Computed values

* non-crystalline InGaZnO4, O atom (bonded to 3 In and 1 Zn; to 2 In and 1 Zn without the defect; 2.51 Å from the defect) at interstitial H (charge -1; as H on metal; nearest metals In at 1.9 Å, In at 2.2 Å, Ga at 2.6 Å, Ga at 2.6 Å and Zn at 2.8 Å): HSE06 on r2SCAN geometries (remark: such values missed their lab check; a learned potential made the glass; usually not the lowest form at this charge) quadrupole coupling C_Q of ¹⁷O 2.05 MHz
* non-crystalline In–Ga–Zn oxide with [In]:[Ga]:[Zn] = 4:1:1, O atom (bonded to 3 In at 2.13 to 2.20 Å), quenched, defect-free, sample ID 4: r2SCAN meta-GGA (remark: such values missed their lab check; a learned potential made the glass) quadrupole coupling C_Q of ¹⁷O 1.81 MHz, field-gradient asymmetry η 0.82
* non-crystalline In–Ga–Zn oxide with [In]:[Ga]:[Zn] = 4:2:3, O atom (of a hydroxyl; neighbours Zn at 1.97 Å (which has 4 O), In at 2.15 Å (5 O), Zn at 2.24 Å (4 O); H at 1.005 Å; 1.0 Å from the defect) at interstitial H (charge +1; as a hydroxyl; nearest metals Zn at 2.4 Å, In at 2.5 Å, Zn at 2.6 Å, In at 2.7 Å and Ga at 3.0 Å): r2SCAN meta-GGA (remark: such values missed their lab check; a learned potential made the glass; the sign means little, as η is near 1) quadrupole coupling C_Q of ¹⁷O -4.65 MHz, field-gradient asymmetry η 0.92
* non-crystalline Ga-Zn oxide of metal composition Ga:Zn = 2:1, O atom (bonded to 1 Ga and 2 Zn at 1.85 to 1.92 Å), quenched, defect-free, sample ID 1: LAK on r2SCAN geometries (remark: such values missed their lab check; a learned potential made the glass) quadrupole coupling C_Q of ¹⁷O 4.29 MHz
* amorphous In-Ga-Zn oxide (In:Ga:Zn = 1:4:1), O atom (bonded to 2 Ga and 1 Zn; 2.68 Å from the defect) at an O vacancy holding one H (charge +1; as H on metal; the missing O was bonded to 1 In and 2 Ga; nearest metals Zn at 2.0 Å, In at 2.3 Å, Ga at 2.7 Å, Ga at 3.1 Å and Ga at 3.4 Å): HSE06 on r2SCAN geometries (remark: such values missed their lab check; a learned potential made the glass; includes a lasting rearrangement of the glass) quadrupole coupling C_Q of ¹⁷O 6.41 MHz
* amorphous In-Zn oxide (In:Zn = 2:1), O atom (bonded to 2 In and 1 Zn at 1.97 to 2.21 Å), defect-free, quenched sample 1: HSE06 on r2SCAN geometries (remark: such values missed their lab check; a learned potential made the glass) quadrupole coupling C_Q of ¹⁷O -2.21 MHz
* amorphous In-Ga-Zn oxide (In:Ga:Zn = 5:1:6), O atom (bonded to 4 In; 3.74 Å from the defect) at interstitial H (charge +1; as a hydroxyl; nearest metals In at 2.6 Å, In at 2.6 Å, In at 2.7 Å, In at 2.8 Å and Zn at 3.5 Å): LAK on r2SCAN geometries (remark: such values missed their lab check; a learned potential made the glass; includes a lasting rearrangement of the glass) quadrupole coupling C_Q of ¹⁷O 2.04 MHz
* amorphous In2O3, O atom (bonded to 4 In at 2.08 to 2.39 Å), defect-free, quenched sample 1: LAK on r2SCAN geometries (remark: such values missed their lab check; a learned potential made the glass) quadrupole coupling C_Q of ¹⁷O 1.92 MHz
* amorphous Ga-Zn oxide (Ga:Zn = 5:1), O atom (bonded to 2 Ga; 3.61 Å from the defect) at interstitial H (charge -1; as H on metal; nearest metals Ga at 1.6 Å, Ga at 2.1 Å, Ga at 3.0 Å, Ga at 3.1 Å and Zn at 3.3 Å): HSE06 on r2SCAN geometries (remark: such values missed their lab check; a learned potential made the glass; usually not the lowest form at this charge; includes a lasting rearrangement of the glass) quadrupole coupling C_Q of ¹⁷O -5.88 MHz
* non-crystalline Ga-Zn oxide of metal composition Ga:Zn = 1:5, O atom (bonded to 3 Zn; 3.45 Å from the defect) at an O vacancy holding two H (charge +2; as one H on metal and a hydroxyl; the missing O was bonded to 4 Zn; nearest metals Zn at 2.1 Å, Zn at 2.2 Å, Zn at 2.3 Å, Zn at 2.8 Å and Zn at 3.7 Å): r2SCAN meta-GGA (remark: such values missed their lab check; a learned potential made the glass) quadrupole coupling C_Q of ¹⁷O 3.17 MHz, field-gradient asymmetry η 0.27
* non-crystalline In–Ga–Zn oxide with [In]:[Ga]:[Zn] = 1:1:2, O atom (bonded to 3 In and 1 Zn; 2.87 Å from the defect) at an O vacancy holding two H (charge +2; as one H on metal and a hydroxyl; the missing O was bonded to 2 In and 2 Zn; nearest metals Zn at 1.8 Å, In at 2.1 Å, In at 2.4 Å, Zn at 3.0 Å and Ga at 3.4 Å): LAK on r2SCAN geometries (remark: such values missed their lab check; a learned potential made the glass) quadrupole coupling C_Q of ¹⁷O 1.57 MHz
* non-crystalline In–Ga–Zn oxide with [In]:[Ga]:[Zn] = 2:1:2, O atom (bonded to 3 In and 1 Ga; 3.02 Å from the defect) at an O vacancy (charge 0; the missing O was bonded to 1 In, 1 Ga and 1 Zn; nearest metals Ga at 1.6 Å, Zn at 1.6 Å, In at 2.0 Å, In at 3.5 Å and Ga at 3.6 Å): r2SCAN meta-GGA (remark: such values missed their lab check; a learned potential made the glass) quadrupole coupling C_Q of ¹⁷O 2.14 MHz, field-gradient asymmetry η 0.86
* amorphous In-Zn oxide (In:Zn = 1:1), O atom (bonded to 4 Zn; 2.98 Å from the defect) at an O vacancy (charge +2; the missing O was bonded to 2 In and 2 Zn; nearest metals Zn at 2.3 Å, In at 2.5 Å, In at 2.7 Å, Zn at 3.1 Å and Zn at 3.2 Å): LAK on r2SCAN geometries (remark: such values missed their lab check; a learned potential made the glass) quadrupole coupling C_Q of ¹⁷O -1.85 MHz
* non-crystalline In–Ga–Zn oxide with [In]:[Ga]:[Zn] = 3:1:1, O atom (bonded to 3 In and 1 Ga; 3.86 Å from the defect) at an O vacancy holding two H (charge +2; as one H on metal and a hydroxyl; the missing O was bonded to 3 In; nearest metals In at 1.8 Å, In at 2.5 Å, In at 2.7 Å, Zn at 3.3 Å and In at 3.5 Å): r2SCAN meta-GGA (remark: such values missed their lab check; a learned potential made the glass) quadrupole coupling C_Q of ¹⁷O 2.21 MHz, field-gradient asymmetry η 0.51
* non-crystalline In-Ga oxide of metal composition In:Ga = 1:1, O atom (bonded to 4 In; 2.83 Å from the defect) at interstitial H (charge -1; as a hydroxyl; nearest metals In at 2.4 Å, In at 2.5 Å, Ga at 2.8 Å, In at 2.9 Å and In at 3.0 Å): LAK on r2SCAN geometries (remark: such values missed their lab check; a learned potential made the glass; it may ionize in a larger cell; metals trap two of the electrons, and in HSE06 such forms are almost never as stable as charge +1; includes a lasting rearrangement of the glass) quadrupole coupling C_Q of ¹⁷O 1.69 MHz
* non-crystalline In-Zn oxide of metal composition In:Zn = 1:5, O atom (bonded to 4 Zn at 1.92 to 2.06 Å) (the lower in coupling of 2 such), quenched, defect-free, sample ID 1: r2SCAN meta-GGA (remark: such values missed their lab check; a learned potential made the glass) quadrupole coupling C_Q of ¹⁷O -1.99 MHz, field-gradient asymmetry η 0.78
* non-crystalline In–Ga–Zn oxide with [In]:[Ga]:[Zn] = 1:3:6, O atom (bonded to 1 Ga and 2 Zn; 3.01 Å from the defect) at an O vacancy (charge +2; the missing O was bonded to 1 Ga and 3 Zn; nearest metals Ga at 2.1 Å, Zn at 2.4 Å, Zn at 2.4 Å, Zn at 2.6 Å and Zn at 2.9 Å): LAK on r2SCAN geometries (remark: such values missed their lab check; a learned potential made the glass; includes a lasting rearrangement of the glass) quadrupole coupling C_Q of ¹⁷O 4.46 MHz
* non-crystalline In–Ga–Zn oxide with [In]:[Ga]:[Zn] = 2:1:3, O atom (bonded to 1 In and 2 Zn; to 2 In and 2 Zn without the defect; 2.00 Å from the defect) at interstitial H (charge -1; as a hydroxyl; nearest metals In at 2.5 Å, Zn at 2.7 Å, In at 2.8 Å, In at 2.8 Å and In at 3.1 Å): HSE06 on r2SCAN geometries (remark: such values missed their lab check; a learned potential made the glass; it may ionize in a larger cell; metals trap two of the electrons, and in HSE06 such forms are almost never as stable as charge +1; includes a lasting rearrangement of the glass) quadrupole coupling C_Q of ¹⁷O 4.59 MHz
* amorphous In-Ga oxide (In:Ga = 2:1), O atom (bonded to 2 In and 2 Ga; 3.76 Å from the defect) at interstitial H (charge -1; as H on metal; nearest metals In at 1.8 Å, In at 2.2 Å, Ga at 2.3 Å, In at 2.6 Å and Ga at 3.5 Å): HSE06 on r2SCAN geometries (remark: such values missed their lab check; a learned potential made the glass; usually not the lowest form at this charge; the sign means little, as η is near 1) quadrupole coupling C_Q of ¹⁷O 3.37 MHz
* non-crystalline In–Ga–Zn oxide with [In]:[Ga]:[Zn] = 5:1:3, O atom (bonded to 1 In, 1 Ga and 1 Zn at 1.80 to 2.19 Å), quenched, defect-free, sample ID 1: r2SCAN meta-GGA (remark: such values missed their lab check; a learned potential made the glass) quadrupole coupling C_Q of ¹⁷O 5.07 MHz, field-gradient asymmetry η 0.31
* amorphous In-Ga-Zn oxide (In:Ga:Zn = 2:1:1), O atom (bonded to 3 In; to 4 In without the defect; 3.77 Å from the defect) at an O vacancy holding one H (charge -1; as H on metal; the missing O was bonded to 3 In and 1 Ga; nearest metals In at 1.8 Å, In at 2.4 Å, Ga at 2.6 Å, In at 3.5 Å and In at 3.6 Å): HSE06 on r2SCAN geometries (remark: such values missed their lab check; a learned potential made the glass; it may ionize in a larger cell; metals trap two of the electrons, and in HSE06 such forms are almost never as stable as charge +1; includes a lasting rearrangement of the glass) quadrupole coupling C_Q of ¹⁷O 3.63 MHz
* non-crystalline In–Ga–Zn oxide with [In]:[Ga]:[Zn] = 3:2:1, O atom (bonded to 2 In and 2 Ga; 2.57 Å from the defect) at interstitial H (charge -1; as H on metal; nearest metals In at 1.7 Å, In at 2.0 Å, Ga at 2.6 Å, Ga at 2.7 Å and Ga at 3.5 Å): r2SCAN meta-GGA (remark: such values missed their lab check; a learned potential made the glass; usually not the lowest form at this charge) quadrupole coupling C_Q of ¹⁷O -2.95 MHz, field-gradient asymmetry η 0.75
* non-crystalline In-Ga oxide of metal composition In:Ga = 1:5, O atom (bonded to 4 Ga; 3.83 Å from the defect) at an O vacancy (charge 0; the missing O was bonded to 2 In and 2 Ga; nearest metals In at 2.0 Å, In at 2.0 Å, Ga at 2.1 Å, Ga at 2.5 Å and Ga at 3.1 Å): HSE06 on r2SCAN geometries (remark: such values missed their lab check; a learned potential made the glass) quadrupole coupling C_Q of ¹⁷O 2.74 MHz
* non-crystalline Ga2O3, O atom (bonded to 3 Ga at 1.83 to 1.91 Å), quenched, defect-free, sample ID 4: r2SCAN with semicore states (remark: such values missed their lab check; a learned potential made the glass) quadrupole coupling C_Q of ¹⁷O 5.26 MHz
* non-crystalline In–Ga–Zn oxide with [In]:[Ga]:[Zn] = 10:1:1, O atom (bonded to 3 In and 1 Zn; to 2 In and 1 Zn without the defect; 2.46 Å from the defect) at interstitial H (charge -1; as H on metal; nearest metals In at 1.9 Å, In at 2.0 Å, Ga at 2.8 Å, Ga at 3.0 Å and In at 3.1 Å): HSE06 on r2SCAN geometries (remark: such values missed their lab check; a learned potential made the glass; usually not the lowest form at this charge) quadrupole coupling C_Q of ¹⁷O -3.55 MHz
* non-crystalline In–Ga–Zn oxide with [In]:[Ga]:[Zn] = 3:1:2, O atom (bonded to 3 In at 2.03 to 2.12 Å), quenched, defect-free, sample ID 3: LAK on r2SCAN geometries (remark: such values missed their lab check; a learned potential made the glass) quadrupole coupling C_Q of ¹⁷O 5.78 MHz
* non-crystalline In–Ga–Zn oxide with [In]:[Ga]:[Zn] = 1:2:1, O atom (of a hydroxyl; neighbours Zn at 2.02 Å (which has 5 O), Zn at 2.19 Å (4 O), In at 2.21 Å (5 O); H at 0.978 Å; 0.98 Å from the defect) at interstitial H (charge +1; as a hydroxyl; nearest metals Zn at 2.3 Å, Ga at 2.5 Å, In at 2.7 Å, Zn at 2.8 Å and Ga at 3.0 Å): r2SCAN meta-GGA (remark: such values missed their lab check; a learned potential made the glass; includes a lasting rearrangement of the glass) quadrupole coupling C_Q of ¹⁷O -5.42 MHz, field-gradient asymmetry η 0.73
* amorphous In-Ga-Zn oxide (In:Ga:Zn = 1:3:2), O atom (of a hydroxyl; neighbours Ga at 2.05 Å (which has 5 O), Zn at 2.09 Å (4 O), Zn at 2.30 Å (5 O); H at 0.971 Å; 0.97 Å from the defect) at interstitial H (charge -1; as a hydroxyl; nearest metals Zn at 2.4 Å, Zn at 2.5 Å, Ga at 2.5 Å, Zn at 2.8 Å and In at 3.1 Å): HSE06 on r2SCAN geometries (remark: such values missed their lab check; a learned potential made the glass; metals trap two of the electrons, and in HSE06 such forms are almost never as stable as charge +1; includes a lasting rearrangement of the glass) quadrupole coupling C_Q of ¹⁷O -6.00 MHz, field-gradient asymmetry η 0.30
* non-crystalline In–Ga–Zn oxide with [In]:[Ga]:[Zn] = 2:2:1, O atom (bonded to 2 Ga and 1 Zn at 1.83 to 1.93 Å), quenched, defect-free, sample ID 3: r2SCAN meta-GGA (remark: such values missed their lab check; a learned potential made the glass) quadrupole coupling C_Q of ¹⁷O 4.92 MHz, field-gradient asymmetry η 0.18
* non-crystalline In–Ga–Zn oxide with [In]:[Ga]:[Zn] = 1:1:4, O atom (bonded to 1 In and 3 Zn; 3.79 Å from the defect) at interstitial H (charge -1; as a hydroxyl; nearest metals Zn at 2.2 Å, Zn at 2.7 Å, In at 2.7 Å, Zn at 2.7 Å and Zn at 2.8 Å): r2SCAN meta-GGA (remark: such values missed their lab check; a learned potential made the glass; it may ionize in a larger cell; metals trap two of the electrons, and in HSE06 such forms are almost never as stable as charge +1; the sign means little, as η is near 1) quadrupole coupling C_Q of ¹⁷O 1.78 MHz, field-gradient asymmetry η 0.92